First-principles data

Formula, Case, Theory, Remark, Minimum bond distance r_min(C–H) [Å], d_max(C–H) [Å], Length of the C–N bond [Å], Bonded C–C distance [Å], Perpendicular height above the outermost heavy atom of the adsorbate-free substrate [Å]
(101) surface of α-cristobalite SiO2 with a single-silanol density of 4.9 nm⁻², "C atom (in C8H19HfN2; bonded to 2 H, N and C; one of 3 alike) of the adsorbed product of the step O-Hf(NEt2)3* → O-Hf(NEt2)(NEtCHMe)* + HNEt2 (earlier: Hf(NEt2)4 binds at O-H and loses NEt2 as HNEt2), 0.61 nm⁻² coverage", r2SCAN+rVV10, the product may have lower forms, 1.09, 1.10, 1.48, 1.52, 3.0